## Nb2W2Al11Zn (space group Immm), middle pair
DFT (PBEsol) results
electronic DOS in a window of about ±0.4 eV centered on the Fermi energy: 0.274 states/eV per atom
pair association energy (negative favors association): 0.101 eV

## Ni$_2$Au$_2$In$_3$Sn$_3$ (space group P3m1), $\mathrm{Ga_{Sn}}$ (site 3 of 3), 16.7% Ga substitution
DFT (PBEsol) results
electronic DOS in a window of about ±0.4 eV centered on the Fermi energy: 0.357 states/eV per atom

## PtSeTe (space group Cm), $\mathrm{Br_{Te}}$ (site 1 of 3), 1-in-9 replacement
DFT-LDA results
electronic DOS in a window of about ±0.4 eV centered on the Fermi energy: 0.377 states/eV per atom

## Nb$_2$VTiN$_4$ (space group P$\bar{3}$m1)
r2SCAN meta-GGA results
electronic DOS in a window of about ±0.4 eV centered on the Fermi energy: 0.506 states/eV per atom

## Ga2NP (space group P3m1), Se substituting for P, 1 in 9
DFT (PBEsol) results
remark: doubtful
electronic DOS in a window of about ±0.4 eV centered on the Fermi energy: 0.077 states/eV per atom

## IrCuAl$_4$ (space group R$\bar{3}$m), neutral $\mathrm{H_{i}}$, calculated in a cell of 24 atoms
r²SCAN+SOC results
electronic DOS in a window of about ±0.4 eV centered on the Fermi energy: 0.344 states/eV per atom

## delta-AuSn, $\mathrm{Ge_{Sn}}$, 1-in-16 replacement
DFT (PBEsol) results
remark: doubtful
electronic DOS in a window of about ±0.4 eV centered on the Fermi energy: 0.318 states/eV per atom

## LiAg3 (space group I4/mmm)
WC results
electronic DOS in a window of about ±0.4 eV centered on the Fermi energy: 0.278 states/eV per atom